Simulation summary

Within GAM, a neutral Ge vacancy in a sheet of CuGeO3 (30-atom cell) (remark: not the ground state) is found to have a calculated gap between filled and empty levels of 0.128 eV.

Within r2SCAN+D3(BJ), orthorhombic InAl4AsP4 [Imm2] is found to have a calculated band gap of 1.3 eV.

orthorhombic Cr3Co [Cmcm] was studied in MEAM (force field), where its bulk modulus equals 160 GPa.

Within r2SCAN, Sn substituting for Ga in Pt2NiGa [P4/mmm] (1 in 8) (remark: doubtful) is found to have a substitution energy of -0.1 eV.

Within r2SCAN+D3(BJ), A15 V3Al is found to have a density of states within about 0.4 eV of the Fermi level of 1.413 states/eV per atom.

A substitutional Zn impurity at the Si site in ThCr2Si2-type GdIr2Si2 (1 in 10) was studied in r2SCAN (remark: not the ground state), where its substitution energy equals 1.3 eV.

hexagonal Sc3Zn4Si2 [P-62m] was studied in WC, where its volume equals 16 Å³/atom.

A substitutional Se impurity at the As site in luzonite Cu3AsS4 (1 in 4) was studied in vdW-DF-cx, where its density of states within about 0.4 eV of the Fermi level equals 0.295 states/eV per atom.

Within r2SCAN, cubic IrRhZnAl(110) surface [F-43m] (6.3 Å film) (remark: doubtful) is found to have a density of states within about 0.2 eV of the Fermi level of 0.518 states/eV per atom.

Within r2SCAN, the (100) surface of MoCo2Ni [I-4m2] (7.1 Å film) is found to have a work function of 4.6 eV.

The (110) surface of Sc4Rh5In [P4/mmm] (4.5 Å film) was studied in r2SCAN, where its mean distance to the nearest neighbour equals 2.619 Å, its distance between the film's outermost nuclei equals 2.755 Å and its shortest distance between two atoms equals 2.577 Å.

Within r2SCAN+D3(BJ), Ta5NbW3Ru3 [Pm] (remark: doubtful: the average over energy may be far from the value at the Fermi level itself, and can even change the other way) is found to have a density of states within about 0.4 eV of the Fermi level of 0.403 states/eV per atom.

A substitutional Hf impurity at the Sc site in hexagonal ScCuIn [P63/mmc] (1 in 12) was studied in SCAN+rVV10 (remark: doubtful: it includes the strain energy of another functional's geometry), where its substitution energy equals 0.8 eV.

As substituting for Si in SrIrSi [P213] (1 in 8) was studied in r2SCAN+D3(BJ)-ATM, where its substitution energy equals -0.4 eV.

rhombohedral Ca2HgI4 [R-3m] was studied in SCAN+rVV10, where its volume equals 41 Å³/atom.

orthorhombic Cu2SiSe3 [Cmc21] was studied in rSCAN (remark: doubtful: it includes the strain energy of another functional's geometry), where its energy of formation equals -0.3 eV/atom.